Computed values

Calculations on an In_{Ga} center (site 1 of 3) in Sr2Pd3AuGa4 in #115 (1/16 substitution) with TM yield a density of states within about 0.4 eV of the Fermi energy of 0.507 states/eV per atom.